{"compound": "P4mm KNbO3(001) ferroelectric capacitor with SrO-terminated SrNbO3(001) top and bottom electrodes in short circuit", "system": "17 cation planes thick, ending in NbO2, cubic perovskite SrNbO3 strained to fit the film, started as one domain, polarity named as it started", "method": "r2SCAN+rVV10", "remark": "not checked against measurements; the film split into two opposed domains, so its polarization and field are only means; sensitive to the k-mesh; carriers spilled into the film in r2SCAN+rVV10, so barriers and fields reflect a pinned band edge, not the interface; rough, as the potential in the film isn't linear", "mid-film electric displacement [μC cm⁻²]": 12.6}
{"compound": "shorted metal/AlN/metal structure ((0001)-oriented wurtzite film, Ru(0001) electrodes)", "system": "8 cation planes thick, hcp Ru strained to fit the film, abrupt single-domain model, with 1/3 H added for each outermost cation at its top interface, polarized away from the top interface", "method": "r2SCAN+rVV10", "remark": "not checked against measurements; sensitive to the k-mesh", "mid-film electric displacement [μC cm⁻²]": 135.7}